DFT results

BaAlSnH (space group P3m1), (11-20) slab, film 4.6 angstroms in thickness by LDA → ionisation energy 3.9 eV